tetragonal (P42/nmc) HfO2 with Si on 6.25% of the cation sites, clamped to the polar phase's (001) plane at 0% biaxial strain, in its own lowest orientation, one quasi-random Hf30Si2O64 cell | LDA (remark: the same calculation in r2SCAN+rVV10 missed its lab check; the tetragonal cell is distorted, and is tetragonal only on average) | mean static relative permittivity at constant strain: 28.3 | static permittivity normal to the film at fixed strain, with its fourfold axis in the film's plane: 32.6 | smallest principal component of the clamped static dielectric tensor: 18.9 | intermediate principal value of the clamped static dielectric tensor: 30.3 | highest principal static relative permittivity at constant strain: 35.7
perovskite-type BaZrO3, (111) film at 0% biaxial strain, space group C2/c, pseudocubic axes a ≤ b ≤ c, single domain at 0 K and fixed strain | LDA (remark: not checked against measurements; its symmetry isn't settled) | avg. static dielectric constant κ: 49.0 | static relative permittivity along the film normal: 47.9 | static relative permittivity along the a axis: 49.8 | static dielectric tensor component εbb: 50.2 | static permittivity εc: 47.1
polar orthorhombic (Pca21) ZrO2 with Nb on 12.5% of the cation sites and N on 6.25% of the anion sites, stress-free, one quasi-random Zr28Nb4O60N4 cell | LDA | mean static relative permittivity at constant strain: 26.7 | εa at fixed strain (static, long axis): 23.1 | static dielectric constant along b at fixed strain: 28.8 | low-frequency dielectric constant along [001], the polar axis, at constant strain: 28.3
Lu-doped polar orthorhombic HfO2 (Pca2₁) with Lu on 6.25% of cation sites and charge-compensating vacancies on 1.56% of O sites, stress-free, one quasi-random Hf30Lu2O63 cell | HSE06 | mean static relative permittivity at constant strain: 20.7 | εa at fixed strain (static, long axis): 18.2 | static dielectric constant along b at fixed strain: 21.9 | low-frequency dielectric constant along [001], the polar axis, at constant strain: 21.8
monoclinic (P21/c) Hf0.5Zr0.5O2 with Ti on 12.5% of the cation sites, stress-free, one quasi-random Hf14Zr14Ti4O64 cell | HSE06 | mean static relative permittivity at constant strain: 20.8 | smallest principal component of the clamped static dielectric tensor: 16.4 | intermediate principal value of the clamped static dielectric tensor: 21.8 | highest principal static relative permittivity at constant strain: 24.1
polar orthorhombic (Pca21) HfO2 with Mg on 6.25% of the cation sites and compensating vacancies on 3.12% of the O sites, (001) film at +2% biaxial strain, one quasi-random Hf30Mg2O62 cell | PBEsol (remark: not checked against measurements) | mean static relative permittivity at constant strain: 24.0 | static dielectric constant perpendicular to the film plane at constant strain: 24.6 | orientationally averaged ε∞: 4.97 | εa at fixed strain (static, long axis): 21.0 | static dielectric constant along b at fixed strain: 26.5 | low-frequency dielectric constant along [001], the polar axis, at constant strain: 24.6
tetragonal (P42/nmc) Hf0.5Zr0.5O2 with Ga on 6.25% of the cation sites and compensating vacancies on 1.56% of the O sites, clamped to the polar phase's (111) plane at 0% biaxial strain, in its own lowest orientation, one quasi-random Hf15Zr15Ga2O63 cell | r²SCAN+rVV10 (remark: this method missed its lab check; the tetragonal cell is distorted, and is tetragonal only on average; linear only in small fields) | mean static relative permittivity at constant strain: 49.3 | out-of-plane static permittivity at fixed strain, fourfold axis about 55° from the film normal: 50.0 | smallest principal component of the clamped static dielectric tensor: 19.1 | intermediate principal value of the clamped static dielectric tensor: 62.0 | highest principal static relative permittivity at constant strain: 66.9
polar orthorhombic (space group No. 29) HfO2 co-substituted with La (3.12% of cation sites) and Al (3.12% of cation sites) plus compensating O-site vacancies (1.56% of O sites), stress-free, one quasi-random Hf30LaAlO63 cell | HSE06 | mean static relative permittivity at constant strain: 21.3 | εa at fixed strain (static, long axis): 19.4 | static dielectric constant along b at fixed strain: 21.9 | low-frequency dielectric constant along [001], the polar axis, at constant strain: 22.6
Hf0.25Zr0.75O2 in the tetragonal P42/nmc phase, stress-free, one quasi-random Zr24Hf8O64 cell | HSE06 (remark: the same calculation in r2SCAN+rVV10 missed its lab check) | mean static relative permittivity at constant strain: 56.9 | smallest principal component of the clamped static dielectric tensor: 18.0 | intermediate principal value of the clamped static dielectric tensor: 76.3 | highest principal static relative permittivity at constant strain: 76.4
polar orthorhombic (Pca21) HfO2 with Ba on 3.12% of the cation sites and compensating vacancies on 1.56% of the O sites, (111) film at -3% biaxial strain, one quasi-random Hf31BaO63 cell | LDA (remark: not checked against measurements) | mean static relative permittivity at constant strain: 20.5 | static dielectric constant perpendicular to the film plane at constant strain: 22.2 | orientationally averaged ε∞: 5.18 | εa at fixed strain (static, long axis): 18.1 | static dielectric constant along b at fixed strain: 20.9 | low-frequency dielectric constant along [001], the polar axis, at constant strain: 22.5
RP Sr3Zr2O7, (001) film at -2% biaxial strain, space group Cmc21, the ideal Ruddlesden-Popper cell's axes a ≤ b, single domain at 0 K and fixed strain | PBEsol (remark: not checked against measurements) | avg. static dielectric constant κ: 27.9 | static relative permittivity along the film normal: 20.4 | static relative permittivity along the a axis: 31.6 | static dielectric tensor component εbb: 31.6 | static permittivity εc: 20.4
Ca-alloyed BaTiO3 perovskite with 1 Ca on the Ba sublattice per 8 formula units, stress-free, space group R3m, pseudocubic axes a ≤ b ≤ c, single domain at 0 K and fixed strain | r²SCAN+rVV10 with PBEsol's Born charges and ε∞ (remark: this method missed its lab check; functionals disagree over twofold along one direction; functionals give different space groups; the cell is polar, so this may be a frozen ferroelectric's response) | avg. static dielectric constant κ: 68.2 | static relative permittivity along the a axis: 68.2 | static dielectric tensor component εbb: 68.2 | static permittivity εc: 68.2
Pb-doped polar orthorhombic ZrO2 (Pca2₁) with Pb on 9.38% of cation sites and charge-compensating vacancies on 4.69% of O sites, stress-free, one quasi-random Zr29Pb3O61 cell | r²SCAN | mean static relative permittivity at constant strain: 28.9 | εa at fixed strain (static, long axis): 24.0 | static dielectric constant along b at fixed strain: 27.8 | low-frequency dielectric constant along [001], the polar axis, at constant strain: 35.0
polar orthorhombic (Pca21) Hf0.5Zr0.5O2, (011) film at 0% biaxial strain, one quasi-random Hf16Zr16O64 cell | LDA (remark: not checked against measurements) | mean static relative permittivity at constant strain: 22.8 | static dielectric constant perpendicular to the film plane at constant strain: 24.1 | orientationally averaged ε∞: 5.33 | εa at fixed strain (static, long axis): 20.1 | static dielectric constant along b at fixed strain: 25.1 | low-frequency dielectric constant along [001], the polar axis, at constant strain: 23.0
monoclinic (P21/c) ZrO2 with Sc on 6.25% of the cation sites and compensating vacancies on 1.56% of the O sites, clamped to the polar phase's (001) plane at -2% biaxial strain, in its own lowest orientation, one quasi-random Zr30Sc2O63 cell | r²SCAN+rVV10 (remark: not checked against measurements) | mean static relative permittivity at constant strain: 18.4 | out-of-plane static permittivity at fixed strain, long axis along the film normal and twofold axis in plane: 16.0 | orientationally averaged ε∞: 4.86 | smallest principal component of the clamped static dielectric tensor: 15.8 | intermediate principal value of the clamped static dielectric tensor: 19.4 | highest principal static relative permittivity at constant strain: 20.1
ferroelectric Pca21-phase HfO2 with uncompensated V_O (1.56% of O sites), stress-free, Hf32O63 cell | LDA (remark: not checked against measurements) | mean static relative permittivity at constant strain: 21.2 | orientationally averaged ε∞: 5.36 | εa at fixed strain (static, long axis): 19.1 | static dielectric constant along b at fixed strain: 23.5 | low-frequency dielectric constant along [001], the polar axis, at constant strain: 20.9
polar orthorhombic (Pca21) Hf0.5Zr0.5O2 with Ce on 6.25% of the cation sites, (001) film at -3% biaxial strain, one quasi-random Hf15Zr15Ce2O64 cell | PBEsol (remark: not checked against measurements) | mean static relative permittivity at constant strain: 23.4 | static dielectric constant perpendicular to the film plane at constant strain: 25.6 | orientationally averaged ε∞: 5.52 | εa at fixed strain (static, long axis): 20.3 | static dielectric constant along b at fixed strain: 24.3 | low-frequency dielectric constant along [001], the polar axis, at constant strain: 25.6
Ruddlesden-Popper Sr3Ti2O7 with 2 Sr replaced by Ca per 2 formula units, lowest arrangement found, stress-free, space group Cc, the ideal Ruddlesden-Popper cell's axes a ≤ b, single domain at 0 K and fixed strain | PBEsol (remark: the same calculation in r2SCAN+rVV10 missed its lab check; the cell is polar, so this may be a frozen ferroelectric's response) | avg. static dielectric constant κ: 69.1 | static relative permittivity along the a axis: 89.0 | static dielectric tensor component εbb: 89.0 | static permittivity εc: 29.2
Ruddlesden-Popper Sr2TiO4 with 2 Ti replaced by Hf per 4 formula units, lowest arrangement found, stress-free, space group P21/c, the ideal Ruddlesden-Popper cell's axes a ≤ b, single domain at 0 K and fixed strain | LDA (remark: the same calculation in r2SCAN+rVV10 missed its lab check) | avg. static dielectric constant κ: 28.6 | static relative permittivity along the a axis: 34.3 | static dielectric tensor component εbb: 34.3 | static permittivity εc: 17.2
polar orthorhombic (space group No. 29) HfO2 co-substituted with La (12.5% of cation sites) and Ge (6.25% of cation sites) plus compensating O-site vacancies (3.12% of O sites), stress-free, one quasi-random Hf26La4Ge2O62 cell | PBEsol (remark: the polar phase is strongly distorted) | mean static relative permittivity at constant strain: 25.6 | εa at fixed strain (static, long axis): 20.7 | static dielectric constant along b at fixed strain: 27.6 | low-frequency dielectric constant along [001], the polar axis, at constant strain: 28.6
ZrO2 in the tetragonal P42/nmc phase, clamped to the polar phase's (111) plane at +1% biaxial strain, in its own lowest orientation | PBEsol (remark: the same calculation in r2SCAN+rVV10 missed its lab check) | mean static relative permittivity at constant strain: 56.5 | out-of-plane static permittivity at fixed strain, fourfold axis about 55° from the film normal: 42.4 | smallest principal component of the clamped static dielectric tensor: 19.0 | intermediate principal value of the clamped static dielectric tensor: 57.3 | highest principal static relative permittivity at constant strain: 93.1
anatase-type TiO2 with Sn occupying 1 of the Ti sites in 8 formula units, stress-free, space group P-42m, the ideal anatase cell's axes a ≤ b, single domain at 0 K and fixed strain | PBEsol (remark: the same calculation in r2SCAN+rVV10 missed its lab check) | avg. static dielectric constant κ: 49.3 | static relative permittivity along the a axis: 61.5 | static dielectric tensor component εbb: 61.5 | static permittivity εc: 24.9
tetragonal (P42/nmc) ZrO2 with Lu on 12.5% of the cation sites and compensating vacancies on 3.12% of the O sites, stress-free, one quasi-random Zr28Lu4O62 cell | PBEsol (remark: the same calculation in r2SCAN+rVV10 missed its lab check) | mean static relative permittivity at constant strain: 36.4 | smallest principal component of the clamped static dielectric tensor: 26.1 | intermediate principal value of the clamped static dielectric tensor: 41.0 | highest principal static relative permittivity at constant strain: 42.1
La:HfO2, tetragonal P42/nmc, 6.25% cation-site substitution with 1.56% compensating and 1.56% additional uncompensated O-site vacancies, stress-free, one quasi-random Hf30La2O62 cell | r²SCAN+rVV10 (remark: this method missed its lab check; the tetragonal cell is distorted, and is tetragonal only on average) | mean static relative permittivity at constant strain: 33.8 | smallest principal component of the clamped static dielectric tensor: 23.4 | intermediate principal value of the clamped static dielectric tensor: 31.3 | highest principal static relative permittivity at constant strain: 46.7
yttrium- and phosphorus-doped TiO2 anatase (1 Y and 1 P in place of titanium in 8 formula units), lowest arrangement found, stress-free, space group Cm, the ideal anatase cell's axes a ≤ b, single domain at 0 K and fixed strain | LDA (remark: the same calculation in r2SCAN+rVV10 missed its lab check; the anatase cell is partly reconstructed) | avg. static dielectric constant κ: 24.2 | static relative permittivity along the a axis: 24.1 | static dielectric tensor component εbb: 32.5 | static permittivity εc: 15.9
t-ZrO2:Ga (P42/nmc) with 6.25% Ga on the cation sublattice and 1.56% charge-compensating V_O on the O sublattice, clamped to the polar phase's (001) plane at -2% biaxial strain, in its own lowest orientation, one quasi-random Zr30Ga2O63 cell | r²SCAN+rVV10 (remark: this method missed its lab check) | mean static relative permittivity at constant strain: 34.5 | static permittivity normal to the film at fixed strain, with its fourfold axis in the film's plane: 43.8 | smallest principal component of the clamped static dielectric tensor: 19.3 | intermediate principal value of the clamped static dielectric tensor: 40.2 | highest principal static relative permittivity at constant strain: 43.9
tetragonal (P42/nmc) Hf0.5Zr0.5O2 with Si on 6.25% of the cation sites, clamped to the polar phase's (111) plane at -2% biaxial strain, in its own lowest orientation, one quasi-random Hf15Zr15Si2O64 cell | LDA (remark: the same calculation in r2SCAN+rVV10 missed its lab check; the tetragonal cell is distorted, and is tetragonal only on average) | mean static relative permittivity at constant strain: 29.2 | out-of-plane static permittivity at fixed strain, fourfold axis about 55° from the film normal: 32.6 | smallest principal component of the clamped static dielectric tensor: 19.2 | intermediate principal value of the clamped static dielectric tensor: 30.4 | highest principal static relative permittivity at constant strain: 37.9
P21/c monoclinic phase of HfO2 with Gd dopants at 12.5% of cation sites and charge-neutralizing O vacancies at 3.12% of sites, clamped to the polar phase's (001) plane at +2% biaxial strain, in its own lowest orientation, one quasi-random Hf28Gd4O62 cell | LDA (remark: not checked against measurements) | mean static relative permittivity at constant strain: 17.4 | static out-of-plane κ at fixed strain, long and twofold axes in the film plane: 19.5 | orientationally averaged ε∞: 4.86 | smallest principal component of the clamped static dielectric tensor: 15.1 | intermediate principal value of the clamped static dielectric tensor: 17.6 | highest principal static relative permittivity at constant strain: 19.5
Pb-doped polar orthorhombic Hf0.5Zr0.5O2 (Pca2₁) with Pb on 6.25% of cation sites and charge-compensating vacancies on 3.12% of O sites, stress-free, one quasi-random Hf15Zr15Pb2O62 cell | HSE06 | mean static relative permittivity at constant strain: 23.9 | εa at fixed strain (static, long axis): 21.7 | static dielectric constant along b at fixed strain: 24.3 | low-frequency dielectric constant along [001], the polar axis, at constant strain: 25.6
Sn-alloyed BaTiO3 perovskite with 4 Sn on the Ti sublattice per 8 formula units, one quasi-random cell, stress-free, space group Cc, pseudocubic axes a ≤ b ≤ c, single domain at 0 K and fixed strain | PBEsol (remark: the same calculation in r2SCAN+rVV10 missed its lab check; the cell is polar, so this may be a frozen ferroelectric's response) | avg. static dielectric constant κ: 31.2 | static relative permittivity along the a axis: 32.6 | static dielectric tensor component εbb: 30.5 | static permittivity εc: 30.5
tetragonal polymorph of HfO2 (P42/nmc) with 3.12% of its cation sites taken by Al and 3.12% by V, stress-free, one quasi-random Hf30AlVO64 cell | r²SCAN (remark: the same calculation in r2SCAN+rVV10 missed its lab check; the tetragonal cell is distorted, and is tetragonal only on average) | mean static relative permittivity at constant strain: 47.1 | smallest principal component of the clamped static dielectric tensor: 19.6 | intermediate principal value of the clamped static dielectric tensor: 53.5 | highest principal static relative permittivity at constant strain: 68.3
t-Hf0.5Zr0.5O2:Y (P42/nmc) with 6.25% Y on the cation sublattice and 1.56% charge-compensating V_O on the O sublattice, clamped to the polar phase's (111) plane at +2% biaxial strain, in its own lowest orientation, one quasi-random Hf15Zr15Y2O63 cell | PBEsol (remark: the same calculation in r2SCAN+rVV10 missed its lab check; the tetragonal cell is distorted, and is tetragonal only on average) | mean static relative permittivity at constant strain: 37.1 | out-of-plane static permittivity at fixed strain, fourfold axis about 55° from the film normal: 28.0 | smallest principal component of the clamped static dielectric tensor: 21.1 | intermediate principal value of the clamped static dielectric tensor: 33.3 | highest principal static relative permittivity at constant strain: 56.9